{"formula": "Ni2MnAl", "sg": "P4/mmm, tetragonal", "xc": "r²SCAN", "magnetic moment per atom [μB/atom]": 1.13}
{"formula": "SnSi4C5", "sg": "P3m1, trigonal", "case": "neutral Si antisite on the C site (site 2 of 5), 40-atom cell", "xc": "PBEsol", "calculated widest gap in the density of states around EF [eV]": 0.203, "calculated occupied-unoccupied gap [eV]": 0.203}
{"formula": "ZrTi7N4", "sg": "Amm2, orthorhombic", "xc": "PBE", "lattice parameter along the a axis [Å]": 6.144, "length of lattice vector b [Å]": 7.014, "cell length c [Å]": 7.181}
{"formula": "spinel ZnCr2Se4", "xc": "PBE", "calculated occupied-unoccupied gap [eV]": 0.105}
{"formula": "EuY2Se4", "sg": "I-42d", "case": "Ca substituting for Y, 1 in 8", "xc": "PBE", "lattice parameter along the a axis [Å]": 8.861, "cell length c [Å]": 8.799, "average distance from the dopant site to its 8 nearest neighbors [Å]": 3.101, "ΔV_atom/V_atom [%]": 0.389}
{"formula": "CaH2", "sg": "Fm-3m, cubic", "case": "(110) face, 22.8 Å film", "xc": "HSE06", "electron affinity [eV]": 1.84}
{"formula": "SnSi3S4Se4", "case": "free-standing 2D crystal", "xc": "r²SCAN", "electron band mass [m₀]": 0.21}
{"formula": "Re2MoO9", "sg": "Cmmm", "case": "F substituting for O (site 3 of 4), 5.56% F", "xc": "PBE", "remark": "doubtful", "density of states within about 0.4 eV of the Fermi energy [states/eV per atom]": 0.358}
{"formula": "TaNbCN", "sg": "P3m1", "case": "O substituting for N, under -0.5% of biaxial strain in the (0001) plane, 25% O", "xc": "PBE+rVV10L", "density of states within about 0.4 eV of the Fermi energy [states/eV per atom]": 0.367}
{"formula": "Ge3Si3N8", "sg": "P-6, hexagonal", "case": "neutral Si antisite on the Ge site, 28-atom cell", "xc": "PBE", "calculated widest gap in the density of states around EF [eV]": 2.982, "calculated occupied-unoccupied gap [eV]": 2.982}
{"formula": "Th2Ga", "sg": "I4/mcm, tetragonal", "case": "neutral missing Ga atom, 24-atom cell", "xc": "PBEsol", "density of states within about 0.4 eV of the Fermi energy [states/eV per atom]": 1.089}
{"formula": "SnSi3", "sg": "R3m, rhombohedral", "case": "(11-20) face, 12.2 Å film, hydrogen-capped", "xc": "HSE06", "calculated VBM–CBM gap [eV]": 1.50}